[r²SCAN+rVV10] tetragonal TaKCs₂Te₄ in I4̄2m: VB1–VB2 splitting = 0.00 eV